First-principles data

* rhombohedral Hf$_3$Ge$_2$SiN$_8$ in No. 160: BEEF-vdW electronic density of states near the Fermi level (within about 0.4 eV) 0.113 states/eV per atom
* cubic Sr$_4$Ga$_6$O$_{12}$S in No. 217: DFT (PBEsol) calculated band gap E$_g$ 2.57 eV
* hexagonal Ba$_2$TlPCl$_2$ in No. 187, +1.5% biaxial strain in the (0001) plane: MS2 (remark: doubtful) harmonic mean of the directional hole effective masses 3.123 m_e
* Au7Pt in I4/mmm: EAM (force field) (remark: without LO-TO splitting) top zone-centre optical mode 126 cm-1
* Cd2HgS2Te in Cm, at 3 GPa: Stillinger-Weber (force field) average volume per atom 26.3 Å³ per atom
* orthorhombic Ti$_5$C$_6$ in No. 65: DFT (r2SCAN) crystal density 4.649 g/cm3, avg. NN distance r$_{NN}$ 1.986 angstrom, a 3.087 angstrom, cell length b 24.45 angstrom, unit-cell edge length c 2.948 angstrom, avg. 1NN shell distance (C site) 2.056 angstrom
* η-trimanganese dinitride, no spin: DFT (r2SCAN) average volume per atom 8.5 Å³ per atom
* monoclinic VWGe$_4$ in No. 12, -1.6% biaxial strain in the (100) plane: DFT (r2SCAN) distance from vanadium to the furthest atom in its first coordination sphere 2.798 angstrom, perpendicular strain ε$_⊥$ along the (100) normal 0.811 %
* hexagonal Nb$_4$Zn$_3$ in No. 191: hybrid DFT (HSE06) heat of formation -0.16 eV per atom
* BaYLiS3 in P21/m: MACE-MPA-0 (machine-learned potential) Hill-averaged shear modulus G$_H$ 26.95 GPa, isotropic Young's modulus in the Voigt–Reuss–Hill (VRH) scheme 67.68 GPa, Poisson's ratio (Voigt–Reuss–Hill average) 0.256, polycrystalline longitudinal sound velocity 4.762 km/s, aggregate shear-wave velocity V$_S$ 2.727 km/s, Debye characteristic temperature from elastic data 307.9 K
* CsBi4Te6 in C2/m, +1% biaxial strain in the (100) plane: DFT (PBEsol) conduction-band effective mass 0.16 m_e
* rhombohedral C$_4$F$_6$ in No. 166: PBEsol+D3(BJ) (remark: doubtful: it includes the strain energy of another functional's geometry) heat of formation -1.06 eV per atom
* rhombohedral Li$_8$SF$_6$ in No. 148: DFT (r2SCAN) crystal density 2.143 g/cm3, avg. NN distance r$_{NN}$ 1.907 angstrom, a 8.231 angstrom, unit-cell edge length c 7.986 angstrom, avg. 1NN shell distance (Li site) 2.006 angstrom
* Zr3C4 in Immm: PET-OMat-S (machine-learned potential) (remark: without LO-TO splitting) top zone-centre optical mode 1107 cm-1
* rhombohedral LuBiC$_3$N$_6$ in No. 146: MACE-MPA-0 (machine-learned potential) lowest optical phonon frequency at Γ (imaginary shown as negative) 78.97 cm-1
* orthorhombic gallium orthovanadate (GaVO$_4$) in No. 65: DFT (r2SCAN) conduction-band effective mass 0.82 m_e